First-principles data

Compound  Space group  System  Functional  Remark  Result
K$_{16}$Bi$_7$GaCl$_{40}$  Cm, #8  -  HSEsol  -  heat of formation -1.63 eV/atom
LaZrRh  P4/nmm, #129  -  r2SCAN+rVV10  -  shear elastic modulus 21 GPa; Young's modulus E 59 GPa
AgZnGaTe$_3$  Cm, #8  -  r2SCAN+rVV10  -  largest {hkl} Wulff area fraction 38 %
NiIrO4  Cmmm  (010) surface  RPBE  -  ΔE$_{ads}$(OH) at the RPBE level 1.54 eV; ΔE$_{ads}$(OOH) at the RPBE level 4.80 eV; OH adsorption energy minus OOH adsorption energy using the RPBE functional -3.262 eV
PrMnO4  P21/c  -  DFT-r2SCAN  -  calculated density 5.38 g/cm3; energy above the lowest-energy combination of other phases -49 meV per atom
V6CoRh  Pm-3  (321) surface  DFT-r2SCAN  -  surface energy per unit area 3.02 J m-2
(012) Ti$_4$Ge$_3$Si surface  P2$_1$/m, #11  -  DFT-PBEsol  -  work function 4.09 eV
CaSn$_4$Te$_5$  I4/m, #87  -  DFT-r2SCAN  -  mean atomic volume 32.6 Å3/atom
ScHfRu$_2$  Fm$\bar{3}$m, #225  -  DFT-r2SCAN  -  degree of elongation of the equilibrium particle shape 1; flatness of the crystal's equilibrium form 1; largest {hkl} Wulff area fraction 47.4 %; average surface energy of the equilibrium crystal shape 2.49 J m-2; energy of formation for a particle 5 nanometres in size -0.448 eV/atom; sphericity Ψ of the equilibrium particle shape 0.97
LiBiSiO$_4$  Pna2$_1$, #33  -  DFT-r2SCAN  -  electronic part of the relative permittivity at the r²SCAN level 3.79
SrMg$_2$Ga$_2$N$_4$  P4/m, #83  carriers: holes  HSE06 with spin-orbit coupling where it matters, at 300 K  -  valence-band DOS effective mass m$_d$* from HSE06 3.45 m₀
Cu$_8$Sn$_3$WSe$_4$S$_8$  Cm, #8  -  DFT-r2SCAN  -  calculated density 5.43 g/cm3; energy above the lowest-energy combination of other phases 104 meV per atom; atomization energy per atom 3.79 eV/atom
Hf3Te  I-4  (110) surface  DFT-r2SCAN  -  work function 3.93 eV
Hg$_3$Cd$_{11}$  Immm, #71  -  DFT-r2SCAN  -  mean atomic volume 22.8 Å3/atom
Rh$_2$CdSi  P4/mmm, #123  -  DFT-r2SCAN  -  calculated density 9.98 g/cm3; energy above the lowest-energy combination of other phases -31 meV per atom; atomization energy per atom 4.80 eV/atom; total DOS at the Fermi energy 0.31 per eV per atom
Nd$_5$Ir$_3$  P4/ncc, #130  -  revTPSS  -  calculated density 10.80 g/cm3; total DOS at the Fermi energy 0.73 per eV per atom
Ni$_3$Si$_2$  Cmcm, #63  -  DFT-r2SCAN  -  magnetic moment per atom 0.00 μB per atom
Hf2Ti3Ga4  P21/c  -  DFT-r2SCAN  -  calculated band-gap energy 0.00 eV
MgZr3O  Cmcm  interstitial S  DFT-r2SCAN  with one O atom pushed out of its site  effective volume of one added sulfur atom 14.9 Å³
(110) Ca$_3$Ti$_2$O$_7$ surface  Cmc2$_1$, #36  against: water  r2SCAN+rVV10  -  semilocal ionisation potential IP = E$_{vac}$ − E$_V$ 6.18 eV; semi-local DFT electron affinity (EA) 3.28 eV
(110) Ag$_2$SiP$_2$ surface  I$\bar{4}$2d, #122  -  DFT-r2SCAN  -  ionisation energy 5.32 eV
Nb$_8$Rh  R$\bar{3}$, #148  -  DFT-r2SCAN  -  incompressibility 189 GPa
(210) CaPdPb surface  Pnma, #62  -  r2SCAN+rVV10  -  surface energy per unit area 0.90 J m-2
Sr8BeMn3Ge8O4S24  I-4  -  DFT-r2SCAN  the magnetic order is undecided  magnetic moment per atom 0.10 μB per atom
Fe$_5$Co$_4$Ge  C2/m, #12  compare: elements  BEEF-vdW  -  E$_f$ (BEEF-vdW) -0.116 eV/atom; Bayesian error estimate for the energy of formation (BEEF-vdW) 0.047 eV/atom
(11$\bar{2}$4) HfBeB surface  P6$_3$/mmc, #194  -  DFT-r2SCAN  -  surface energy per unit area 3.03 J m-2
Ru5Ir  P-62m  (0001) surface  BEEF-vdW, on RPBE's structures  -  H adsorption energy (BEEF-vdW) -0.47 eV; S adsorption energy (BEEF-vdW) -2.58 eV; BEEF-vdW adsorption energy difference (H minus S) 2.11 eV
FeRh4Si2  R-3m  -  DFT-r2SCAN  -  calculated density 9.11 g/cm3; energy above the lowest-energy combination of other phases 0 meV per atom; atomization energy per atom 5.79 eV/atom; total DOS at the Fermi energy 0.30 per eV per atom
TiGeTe4  Cmc21  -  DFT-HSE06  -  calculated minimum direct band gap 0.75 eV; calculated fundamental gap including spin–orbit effects 0.47 eV
ZrMoSi  Pnma, #62  -  DFT (LDA)  -  calculated density 7.36 g/cm3; energy above the lowest-energy combination of other phases -55 meV per atom; total DOS at the Fermi energy 0.47 per eV per atom
Hf$_2$B$_3$  Cmcm, #63  -  DFT-r2SCAN  -  calculated band-gap energy 0.00 eV
Ga3BN4  Cm  (010) surface  r2SCAN+rVV10  -  surface energy per unit area 1.62 J m-2